DFT results

We ran HSE12s on Ag$_{2}$TeCl$_{6}$ (#148) (R$\bar{3}$ configuration, 67% heteroatomic pairs) and found that its calculated VBM–CBM gap is 3.48 eV.
When HfZr$_{2}$Ge$_{2}$ (#156) is calculated with DFT-PBEsol, the volume per atom is 21.7 Å3/atom.
We ran TM on Li5RhO4 (C2/m) and found that its calculated VBM–CBM gap is 0.00 eV.
When Mg$_{2}$Au$_{2}$Ga (#71) (+2% (010) biaxial strain) is calculated with mBEEF, the volume per atom is 18.9 Å3/atom.